Calculated properties

compound	functional	remark	transition-state energy relative to the separately adsorbed reactants [eV]
CH3C* + O* -> CH2C* + OH* on Ru (10-11)	rev-vdW-DF2	this method missed its lab check	1.48
reaction of adsorbed Mo(CH2CHCH2) with adsorbed O to give adsorbed Mo and adsorbed CH2CH(CH2)O on the (110) surface of molybdenum	RPBE//rev-vdW-DF2	only an estimate, as no saddle converged	2.03